First-principles data

1. NH4ZnBr3 in P1: r2SCAN+rVV10 E_form -0.72 eV/atom
2. PuCdBiO6 in P-31c: r2SCAN+U E_form -1.74 eV/atom
3. magnesium fluoride in I41/amd: r2SCAN meta-GGA E_form -3.79 eV/atom; vs observed: MgF2 (P42/mnm): formation enthalpy = -1124.2 kJ/mol (298 K)
4. Cu4Sc2YGe2Si2 in Immm: r2SCAN meta-GGA E_form -0.67 eV/atom
5. MnZrSb in Pnma: r2SCAN meta-GGA E_form -0.53 eV/atom
6. PtNi8Co4 in C2/m: r2SCAN meta-GGA E_form -0.01 eV/atom
7. WTmO4Br in P-1: r2SCAN meta-GGA E_form -2.76 eV/atom
8. Cs2TiW3O12 in R-3m: r2SCAN meta-GGA E_form -2.56 eV/atom
9. ScGeNbO6 in P42nm: r2SCAN meta-GGA E_form -2.78 eV/atom
10. C12H11ClN2O3 in P21: r2SCAN+rVV10 E_form -0.20 eV/atom
11. Ag2Ti in P4/nmm: r2SCAN meta-GGA E_form -0.03 eV/atom
12. IrCoSr2 in R3m: r2SCAN+rVV10 E_form -0.12 eV/atom
13. Ni7Zr3As4 in C2/m: r2SCAN meta-GGA E_form -0.72 eV/atom
14. PtCoFe in Imm2: r2SCAN meta-GGA E_form -0.20 eV/atom
15. MnNiPtZn in I-4m2: r2SCAN meta-GGA E_form -0.49 eV/atom
16. Cs2HgGaI3 in Immm: r2SCAN+rVV10 E_form -1.09 eV/atom
17. CuAgF3 in C2/m: r2SCAN+U E_form -1.59 eV/atom
18. AlCuEr in P-62m: r2SCAN meta-GGA E_form -0.52 eV/atom
19. ErGdO2Se in P3m1: r2SCAN meta-GGA E_form -3.40 eV/atom
20. GaBa5 in P4/mmm: r2SCAN meta-GGA E_form -0.16 eV/atom
21. Ni3NbP4O16 in Pm: r2SCAN+U E_form -2.16 eV/atom
22. MnCu3LiSe4 in P-43m: r2SCAN meta-GGA E_form -0.54 eV/atom
23. C16H13NO3 in P-1: r2SCAN+rVV10 E_form -0.20 eV/atom
24. NpLiCl5 in C2/c: r2SCAN+rVV10 E_form -2.13 eV/atom